DFT results

We ran r²SCAN on the Sc-Co-In compound Sc5Co2In4 in #55 and found that its distance between the nearest scandium and cobalt atoms is 2.56 Å, its distance between the nearest cobalt and indium atoms is 2.78 Å and its distance between the nearest scandium and indium atoms is 2.99 Å.
When C12H13O9Rb in #2 is calculated with r²SCAN+rVV10, the distance between the nearest hydrogen and oxygen atoms is 0.98 Å, the distance between the nearest hydrogen and carbon atoms is 1.08 Å, the distance between the nearest carbon and oxygen atoms is 1.22 Å and the distance between the nearest rubidium and oxygen atoms is 2.76 Å.
When FLaO3Se in #14 is calculated with r²SCAN, the distance between the nearest selenium and oxygen atoms is 1.68 Å and the distance between the nearest lanthanum and fluorine atoms is 2.35 Å.
We ran r²SCAN on the bismuth scandium iridium oxide BiSc2IrO8 in #65 and found that its distance between the nearest iridium and oxygen atoms is 1.92 Å, its distance between the nearest scandium and oxygen atoms is 2.06 Å and its distance between the nearest bismuth and oxygen atoms is 2.08 Å.
We ran r²SCAN+rVV10 on the thallium calcium actinium telluride TlCa2AcTe4 in #10 and found that its distance between the nearest calcium and tellurium atoms is 3.17 Å, its distance between the nearest actinium and tellurium atoms is 3.31 Å and its distance between the nearest thallium and tellurium atoms is 3.35 Å.
We ran r²SCAN on Ca2CuAu4Si3 in P-4m2 and found that its distance between the nearest gold and silicon atoms is 2.40 Å, its distance between the nearest copper and gold atoms is 2.52 Å and its distance between the nearest calcium and silicon atoms is 3.28 Å.
When the Mo-Mn-Co compound MoMnCo2 in #225 is calculated with r²SCAN, the distance between the nearest manganese and cobalt atoms is 2.54 Å and the distance between the nearest molybdenum and cobalt atoms is 2.54 Å.
When the potassium cerium gold selenide K2CeAu2Se4 in #12 is calculated with r²SCAN+rVV10, the distance between the nearest gold and selenium atoms is 2.58 Å, the distance between the nearest cerium and selenium atoms is 2.88 Å and the distance between the nearest potassium and selenium atoms is 3.28 Å.
We ran r²SCAN on the calcium copper germanide CaCuGe3 in #107 and found that its distance between the nearest copper and germanium atoms is 2.37 Å and its distance between the nearest calcium and germanium atoms is 3.25 Å.
We ran r²SCAN on BaZn2Ge2 in I4/mmm and found that its dNN(Ge–Ge) is 2.59 Å, its distance between the nearest zinc and germanium atoms is 2.63 Å and its distance between the nearest barium and zinc atoms is 3.46 Å.
When the Ni-Pt-Ga compound Ni3PtGa2 in #65 is calculated with r²SCAN, the distance between the nearest nickel and gallium atoms is 2.52 Å, the dNN(Ni–Ni) is 2.53 Å and the distance between the nearest nickel and platinum atoms is 2.58 Å.
We ran r²SCAN+U+rVV10 on the potassium titanium bromide K3Ti2Br9 in #4 and found that its distance between the nearest titanium and bromine atoms is 2.49 Å and its distance between the nearest potassium and bromine atoms is 3.31 Å.
We ran r²SCAN on the La-Fe-Co-Sn compound La6FeCoSn2 in #107 and found that its distance between the nearest lanthanum and iron atoms is 2.33 Å, its distance between the nearest lanthanum and cobalt atoms is 2.61 Å and its distance between the nearest lanthanum and tin atoms is 3.71 Å.
We ran r²SCAN+rVV10 on the promethium chloride Pm2Cl3 in #12 and found that its distance between the nearest promethium and chlorine atoms is 2.77 Å.
When the magnesium manganese oxide Mg3MnO4 in #47 is calculated with r²SCAN+U, the distance between the nearest magnesium and oxygen atoms is 2.08 Å and the distance between the nearest manganese and oxygen atoms is 2.14 Å.
When NaAg2AsCl6 in R3 is calculated with r²SCAN+rVV10, the distance between the nearest arsenic and chlorine atoms is 2.45 Å, the distance between the nearest silver and chlorine atoms is 2.57 Å and the distance between the nearest sodium and chlorine atoms is 2.73 Å.
When the potassium lutetium beryllium telluride KLuBeTe3 in #63 is calculated with r²SCAN+rVV10, the distance between the nearest beryllium and tellurium atoms is 2.46 Å, the distance between the nearest lutetium and tellurium atoms is 2.99 Å and the distance between the nearest potassium and tellurium atoms is 3.51 Å.
When CuHfNaS2Se in #63 is calculated with r²SCAN, the distance between the nearest copper and sulfur atoms is 2.26 Å, the distance between the nearest copper and selenium atoms is 2.42 Å, the distance between the nearest hafnium and sulfur atoms is 2.56 Å and the distance between the nearest sodium and selenium atoms is 3.00 Å.
When Am2CrGa6 in Fm-3m is calculated with r²SCAN, the distance between the nearest chromium and gallium atoms is 2.57 Å and the distance between the nearest americium and gallium atoms is 3.17 Å.
We ran r²SCAN on C6FeFr2MnN6 in #225 and found that its distance between the nearest carbon and nitrogen atoms is 1.17 Å, its distance between the nearest iron and carbon atoms is 1.88 Å, its distance between the nearest manganese and nitrogen atoms is 2.21 Å and its distance between the nearest francium and nitrogen atoms is 3.74 Å.
When Y2Zn12Al5 in R-3m is calculated with r²SCAN, the dNN(Zn–Zn) is 2.54 Å, the distance between the nearest zinc and aluminum atoms is 2.58 Å, the dNN(Al–Al) is 2.61 Å and the distance between the nearest yttrium and aluminum atoms is 3.08 Å.
When Cs2Ag2ZrS4 in P42/mcm is calculated with r²SCAN+rVV10, the distance between the nearest zirconium and sulfur atoms is 2.42 Å, the distance between the nearest silver and sulfur atoms is 2.59 Å and the distance between the nearest cesium and sulfur atoms is 3.66 Å.
We ran r²SCAN+rVV10 on La10Al5Br4 in I4/mcm and found that its dNN(Al–Al) is 2.76 Å, its distance between the nearest lanthanum and bromine atoms is 3.10 Å and its distance between the nearest lanthanum and aluminum atoms is 3.19 Å.
When the strontium cobalt boride SrCo2B2 in #139 is calculated with r²SCAN, the distance between the nearest cobalt and boron atoms is 1.95 Å and the distance between the nearest strontium and boron atoms is 3.16 Å.